orthorhombic LaNiZn2Al in Imm2, no. 44 | r2SCAN | electronic density of states at the Fermi level N(E_F): 0.75 per eV per atom
rhombohedral Ni4Ga3Al in R3, no. 146 | r2SCAN | electronic density of states at the Fermi level N(E_F): 0.32 per eV per atom
cubic Y3Ru4Ge13 in Pm-3n, no. 223 | r2SCAN | electronic density of states at the Fermi level N(E_F): 0.31 per eV per atom
ScPt5 in Cmmm | r2SCAN | electronic density of states at the Fermi level N(E_F): 0.95 per eV per atom
orthorhombic La2CoNiSi4 in Amm2, no. 38 | r2SCAN | electronic density of states at the Fermi level N(E_F): 0.44 per eV per atom
hexagonal PrNiIn in P-62m, no. 189 | r2SCAN | electronic density of states at the Fermi level N(E_F): 0.96 per eV per atom
hexagonal ZrRuP | r2SCAN | electronic density of states at the Fermi level N(E_F): 0.76 per eV per atom
orthorhombic Ta4RhC2 in Cmcm, no. 63 | r2SCAN | electronic density of states at the Fermi level N(E_F): 0.46 per eV per atom
orthorhombic TaNiGe in Pnma, no. 62 | r2SCAN | electronic density of states at the Fermi level N(E_F): 0.45 per eV per atom
orthorhombic La2PtCu in Pmc21, no. 26 | r2SCAN | electronic density of states at the Fermi level N(E_F): 0.87 per eV per atom
orthorhombic Pd3Pt3B2 in Cmcm, no. 63 | r2SCAN | electronic density of states at the Fermi level N(E_F): 0.41 per eV per atom
Ni5Zn2Sn in I4/mmm | r2SCAN | electronic density of states at the Fermi level N(E_F): 0.46 per eV per atom
triclinic Ti4V2Mo5 in P-1, no. 2 | r2SCAN | electronic density of states at the Fermi level N(E_F): 1.00 per eV per atom
orthorhombic FeNi5Pt6 in Cmmm, no. 65 | r2SCAN | electronic density of states at the Fermi level N(E_F): 0.83 per eV per atom
tetragonal BaYSn in P4/nmm, no. 129 | r2SCAN | electronic density of states at the Fermi level N(E_F): 0.11 per eV per atom
orthorhombic Y4Au3Si in Pmm2, no. 25 | r2SCAN | electronic density of states at the Fermi level N(E_F): 0.56 per eV per atom
rhombohedral Sr2CaNi7B2 in R-3m, no. 166 | r2SCAN | electronic density of states at the Fermi level N(E_F): 0.20 per eV per atom
monoclinic NaAgF5 in C2/c, no. 15 | r2SCAN | electronic density of states at the Fermi level N(E_F): 0.051 per eV per atom
monoclinic Sc6SiP2Te3 in C2/m, no. 12 | r2SCAN | electronic density of states at the Fermi level N(E_F): 0.38 per eV per atom
Ca3Pd4In4 in Immm | r2SCAN | electronic density of states at the Fermi level N(E_F): 0.43 per eV per atom
tetragonal Ti2VRu3 in P4/mmm, no. 123 | r2SCAN | electronic density of states at the Fermi level N(E_F): 0.38 per eV per atom
tetragonal Hf4FeCo in I422, no. 97 | r2SCAN | electronic density of states at the Fermi level N(E_F): 0.74 per eV per atom
Th2CoAu in P21/m | r2SCAN | electronic density of states at the Fermi level N(E_F): 0.70 per eV per atom
Ag4InGa2 in Cmmm | r2SCAN | electronic density of states at the Fermi level N(E_F): 0.32 per eV per atom